Simulation summary

With vdW-DF2, we obtain for YCuZn (P-62m) a density of states within about 0.2 eV of the Fermi level of 0.719 states/eV per atom.
With DFT (r2SCAN), we obtain for ScIrPtZn (F-43m) a lattice constant a of 6.265 Å, a density of 13.44 g/cm³, a mean distance to the nearest neighbour of 2.713 Å and a mean distance from Ir to its 8 nearest neighbours of 2.713 Å.
Calculations on the BaCuSeF (1 0 0) surface (P4/nmm, #129) (6.2 Å thick) with HISS+SOC yield a calculated band gap of 2.3 eV. In experiments on BaCuSeF (P4/nmm), the band gap is 3.0 eV (298 K, bulk sample, undoped).
Calculations on a neutral Pd vacancy (site 3 of 3) in Pd5Sn (Cmmm) (36-atom cell, Pd-rich) with vdW-DF-cx (remark: doubtful: it includes the strain energy of another functional's geometry) yield a formation energy of 1.5 eV.